[PBE] trigonal Ga2Al2N3As [P3m1], Cd_Ga (4-fold site), 1 in 8: density of states within about 0.4 eV of the Fermi level = 0.080 states/eV per atom
[r²SCAN] trigonal TaSiC2 [P3m1], Bi_Si (site 3 of 3), 1 in 9: density of states within about 0.4 eV of the Fermi level = 0.278 states/eV per atom
[PBEsol+D3(BJ)] trigonal BaSr2Hg3 [P-3m1]: density of states within about 0.4 eV of the Fermi level = 0.638 states/eV per atom
[PBEsol] HfZr5N6 [C2/m], neutral Zr vacancy (site 2 of 3), 24-atom cell: density of states within about 0.4 eV of the Fermi level = 0.258 states/eV per atom